compound, space group, case, method, remark, result
NiCoAs2, "P-3m1, No. 164", "(11-20) face, 5.4 Å thick layer", MACE-MPA-0 (machine-learned potential), -, surface energy per unit area 1.10 J/m2
InGaAs2, P3m1, "Ge substituting for Ga, under -1.5% of biaxial strain in the (0001) plane, 1 in 9", PBE, -, lattice parameter a 4.147 Å; c 7.012 Å; average nearest-neighbor distance at the 4-coordinate dopant site 2.550 Å; volume change per atom 0.097 %
VWO4, "Cmmm, No. 65", "(100) face, 9.9 Å thick layer", PBEsol, not the ground state, work function 4.53 eV
Hg2ZnTe3, C2, "Cd substituting for Hg, 1 in 8", PBE, -, calculated maximum bandgap in the neighbourhood of the Fermi energy 0.599 eV; calculated gap between the highest occupied and lowest unoccupied levels 0.599 eV
Pt5Ca, "P6/mmm, No. 191", "point defect Sr_Ca, 1 in every 6 substituted", PET-OMat-S (machine-learned potential), -, substitution energy E_sub -0.08 eV
MgZnO2, P3m1, -, PBE, -, atomic volume 12.3 Å³/atom
MoTiSi4, "P2/c, No. 13", "point defect V_Mo⁰, 24-atom supercell", r2SCAN, -, maximum host-atom displacement 0.169 Å
L12-ordered Au3Ag, -, "point defect Li_Ag, 1 in every 8 substituted", LDA, doubtful: it includes the strain energy of another functional's geometry, substitution energy E_sub -1.24 eV
ordered In0.5Al0.5P0.5As0.5, "Cc, No. 9", "point defect As_P⁰, 32-atom supercell, referenced to the pure elements", SevenNet-l3i5 (machine-learned potential), -, defect formation enthalpy ΔHf 0.19 eV
VTaSc2O8, "I-4, No. 82", -, PET-OMAD-S+D3(BJ) (machine-learned potential), -, atomic volume 10.3 Å³/atom
Al2CaSi2, "P-3m1, No. 164", "(11-20) face, 8.3 Å thick layer", r2SCAN, doubtful: it includes the strain energy of another functional's geometry, surface energy per unit area 0.96 J/m2
WNbTaHf2C5, "Cm, No. 8", -, PET-OMat-S (machine-learned potential), -, B0 280 GPa
SnSi2O6, "C2, No. 5", "point defect Al_Sn, 1 in every 4 substituted", PBEsol, doubtful, substitution energy E_sub -1.83 eV
AuPt, "R-3m, No. 166", -, MACE-MPA-0 (machine-learned potential), -, atomic volume 16.7 Å³/atom
BiRuO3, R3c, "neutral O vacancy, 30-atom cell", PBEsol, -, average DOS within approximately ±0.4 eV of the Fermi level 0.569 states/eV per atom
NiH, Fm-3m, -, PBE, -, atomic volume 6.4 Å³/atom